## CoGeLi₂O₄ in P2/m
SevenNet-0 (machine-learned potential) results
wavenumber of the lowest-lying optical phonon at the Brillouin zone centre (negative if imaginary): -61.25 1/cm